First-principles data

*CH3N → *CH2N + *H on the Al/Sc-terminated Al3Sc(111) facet | harmonic transition-state theory on r2SCAN+rVV10//rev-vdW-DF2 (remark: the same calculation in rev-vdW-DF2 missed its lab check on barriers) | log10 of the forward rate constant in s⁻¹ (200 °C) 3.7 | log10 of the forward rate constant in s⁻¹ (300 °C) 5.3 | log10 of the forward rate constant in s⁻¹ (400 °C) 6.4 | log10 of the backward rate constant in s⁻¹ (300 °C, per site at unit coverages) 10.3
gas-phase reaction [LaF3]2 → 2 LaF3 | ωB97M-V//PBE0-D3(BJ) (remark: not checked against measurements) | dissociation enthalpy at 298 K 216.6 kJ/mol | Gibbs energy of reaction at 298 K and 1 bar 165 kJ/mol | Gibbs energy of reaction at 500 K and 1 bar 127 kJ/mol | Gibbs energy of reaction at 700 K and 1 bar 90 kJ/mol
RuAl in Pm-3m, Fe migration by the vacancy mechanism, on Al's site, paired with a vacancy of Al, rich limits set by the pure elements or spontaneous vacancies, ignoring other compounds | PBEsol on r2SCAN geometries (remark: the same calculation in r2SCAN missed its lab check; the vacancy wasn't relaxed in its final electronic state; diffusion in real samples may be far faster) | activation energy of diffusion with equilibrium vacancies (Ru-rich) 6.57 eV | activation energy of diffusion with equilibrium vacancies (Al-rich) 7.83 eV
a-InGaZnO4 (low density, 5.53 g/cc), O atom (neighbours Zn at 1.91 Å (which has 4 O), Zn at 2.04 Å (4 O), In at 2.18 Å (6 O), In at 2.25 Å (5 O)), defect-free, quenched sample 1, 1 eV broadening, energy scale calibrated to ZnO's measured peak | LAK with a full core hole on r2SCAN geometries (remark: not checked against measurements; a learned potential made the glass) | peak cross-section of the O K-edge absorption (1st of 6 peaks) 0.83 Mb | peak cross-section of the O K-edge absorption (2nd of 6 peaks) 0.86 Mb | peak cross-section of the O K-edge absorption (3rd of 6 peaks) 0.73 Mb | peak cross-section of the O K-edge absorption (4th of 6 peaks) 0.61 Mb | peak cross-section of the O K-edge absorption (5th of 6 peaks) 0.49 Mb | peak cross-section of the O K-edge absorption (6th of 6 peaks) 0.36 Mb
gas-phase reaction BiMe2(OEt) → BiMe2 + OEt | r2SCAN-D4//PBE0-D3(BJ) (remark: not checked against measurements) | bond dissociation enthalpy at 298 K 233.4 kJ/mol
a single Ru adatom on Mo(110) under 1.5% of biaxial compression | PBEsol (remark: not checked against measurements) | hopping diffusion barrier in the easiest direction 0.765 eV
the transition state of the gas-phase protolysis IrF6 + N2H4 → Ir(NH2NH)F5 + HF, quartet path | ωB97X-D3(BJ) | magnitude of the imaginary frequency 232 cm-1 | total Hirshfeld charge on the first reactant's atoms -0.43 e | net spin population on the first reactant's atoms 2.06
Cu2O(100) surface bearing 5.6 bridging OH groups per nm², representing the native oxide of copper, reaction HfI4 → HfI3* + I* (with one of the surface's OH pulled off it and onto the Hf in the product's settled form), 1.43 nm² cell, gas at 10 Pa | transition-state theory on HSE06-D3(BJ)//r2SCAN+rVV10 (remark: r2SCAN+rVV10 missed its lab check on sticking probabilities; a lower path may exist; includes a rearrangement of the surface; the saddle covers only part of the step) | Arrhenius activation energy of the reaction from the adsorbed state (250 °C) 0.39 eV | log10 of the rate constant of the reaction from the adsorbed state in s⁻¹ (250 °C) 8.7
Ta(CH3O)2(NH3)(ads) → Ta(CH3O)2(ads) + NH3(ads) on ε-TaN(10-11) (N termination) | harmonic transition-state theory on optB88-vdW//rev-vdW-DF2 (remark: the same calculation in rev-vdW-DF2 missed its lab check on barriers; the barrier may be too low, as DFT didn't follow the whole path) | log10 of the forward rate constant in s⁻¹ (200 °C) 8.7 | log10 of the forward rate constant in s⁻¹ (300 °C) 9.5 | log10 of the forward rate constant in s⁻¹ (400 °C) 10.1 | log10 of the backward rate constant in s⁻¹ (300 °C, per site at unit coverages) 3.3
indium zinc oxide (amorphous, 1 In per 3 Zn), O atom (bonded to 1 In and 3 Zn; 3.73 Å from the defect) at interstitial H (charge -1; as H on metal; nearest metals Zn at 1.6 Å, Zn at 1.9 Å, In at 2.9 Å, Zn at 3.0 Å and Zn at 3.0 Å) | LAK on r2SCAN geometries (remark: such values missed their lab check; a learned potential made the glass; usually not the lowest form at this charge) | quadrupole coupling C_Q of ¹⁷O 1.87 MHz
monoclinic (P21/c) Hf0.5Zr0.5O2, clamped to the polar phase's (001) plane at -1% biaxial strain, in its own lowest orientation, one quasi-random Hf16Zr16O64 cell | r2SCAN+rVV10 | mean Bader charge of Hf 2.72 e | mean Bader charge of Zr 2.68 e | mean Bader charge of O -1.35 e
reaction MoCp2(NH)* → MoCp2* + NH* on Mo/N-terminated β-Mo2N(001) | harmonic transition-state theory on rev-vdW-DF2 (remark: this method missed its lab check on barriers; the program warned about an electronic state; the barrier may be far too high, as the path may not begin at the reactant's lowest pose) | log10 of the forward rate constant in s⁻¹ (200 °C) 6.4 | log10 of the forward rate constant in s⁻¹ (300 °C) 7.6 | log10 of the forward rate constant in s⁻¹ (400 °C) 8.4
interstitial O atom in the vicinity of the a-HfO2/a-In3GaZn2O8 interface, 2.8 Å into the amorphous HfO2 from interface 1, bonded to 3 Hf + 1 O at charge +2, bonded to 3 Hf at charge -2 | r2SCAN (remark: one site in one model; a metastable level in HSE06; the glass itself may hold the carrier; includes a wider rearrangement of the stack; the defect moves or rebonds away from this site; the same calculation in HSE06 missed its lab check) | transition level above valence band of amorphous In3GaZn2O8 (-1/-2) 0.13 eV
gas-phase dissociative electron attachment e⁻ + BCl2(dmae) → BCl2⁻ + dmae, dmae: 2-dimethylaminoethoxo | ωB97M-V//ωB97X-D3(BJ) (remark: not checked against measurements) | thermochemical threshold energy at 0 K 5.01 eV
ZrO2, polar orthorhombic phase (Pca21), (111) film at +1% biaxial strain | PBEsol (remark: not checked against measurements) | lattice constant a 5.281 Å | lattice constant b 5.070 Å | lattice constant c 5.086 Å
polar orthorhombic (Pca21) HfO2 with Al on 12.5% of the cation sites and compensating vacancies on 3.12% of the O sites, stress-free, one quasi-random Hf28Al4O62 cell, single domain, axis 1 the long one and 3 along the polarization as counted from fluorite | LDA (remark: not checked against measurements; a more distorted form of the stress-free polar phase is lower) | elastic constant C11 305 GPa | elastic constant C22 372 GPa | elastic constant C33 363 GPa | elastic constant C23 124 GPa | elastic constant C13 90 GPa | elastic constant C12 122 GPa
monoclinic HfO2 (P21/c) alloyed with La and Mo at 6.25% and 3.12% of the metal sites, respectively, stress-free, one quasi-random Hf29La2MoO64 cell | LDA (remark: not checked against measurements) | shortest edge of the pseudocubic cell 5.085 Å | middle edge of the pseudocubic cell 5.175 Å | longest edge of the pseudocubic cell 5.235 Å
elemental silicon, C interstitial neighboring substitutional Ge, charge -1, spin 1/2, about Cs symmetry, nucleus: Si with 1 C at 1.76 Å and 2 Si at 2.28 Å, with the most spin | PBEsol on HSE06 geometries | net spin on the atom (in its Voronoi cell) 0.272 electrons
AlMe3 adsorbed on amorphous HfO2 with 6.7 F per nm², coverage 0.84 per nm², intact | RPBE-D3//r2SCAN+rVV10 (remark: not checked against measurements; one small patch, and a learned potential made the glass; the surface is metastable, as it has a lower form) | adsorption energy (against half a free Al2Me6 molecule) -0.95 eV
oxygen-vacancy–nitrogen complex near the interface of an amorphous HfO2 film on amorphous InGaZn4O7, 1.0 Å into the amorphous HfO2 from interface 1 | HISS (remark: one site in one model; a metastable level in HSE06; the glass itself may hold the carrier; the same calculation in HSE06 missed its lab check) | transition level above valence band of amorphous InGaZn4O7 (0/-1) 2.79 eV
bare Pt(111) surface, surface Pt atom (bonded to H and 9 Pt; level with the adsorbate-free surface's top heavy atom; one of 3 alike) beside the adsorbed product of the step RuCp2 → C10H9Ru* + H* (RuCp2 dissociates at a C-H bond of a ring), coverage 0.94 per nm² | PBEsol ΔSCF on r2SCAN+rVV10 geometries (remark: its lab check passed, but had no case like this; the program warned about the relaxation's electronic state; the product may have lower forms) | core-level Pt 4f7/2 binding energy (from the Fermi level, calibrated to one measured line) 70.85 eV | core-level Pt 4f7/2 binding-energy shift (relative to the substrate's own line) -0.21 eV
CC(C)CHCHCC* → CCHCHC(C)C* + C* on Ru(10-15) | r2SCAN+rVV10//rev-vdW-DF2 (remark: the same calculation in rev-vdW-DF2 missed its lab check) | activation barrier from the adsorbed reactant 1.85 eV
the gas-phase dissociative electron attachment e⁻ + SnMe(OMe) → Sn(OMe)⁻ + CH3 | ωB97M-V//ωB97X-D3(BJ) (remark: not checked against measurements) | thermochemical threshold energy at 0 K 1.60 eV
N in place of one Rh atom 2.3 Å below the Al/Rh-terminated RhAl(110) surface, N relaxes off the site | r2SCAN+rVV10 on rescaled rev-vdW-DF2 geometries (remark: the same calculation in rev-vdW-DF2 missed its lab check on pure metals; metastable, as the impurity lies lower away from the site) | substitution energy (N taken from gaseous NH3 minus 3/2 H2, Rh returned to solid Rh) 3.95 eV | segregation energy (from the like site 4.3 Å deep, negative if this site is favored) -0.48 eV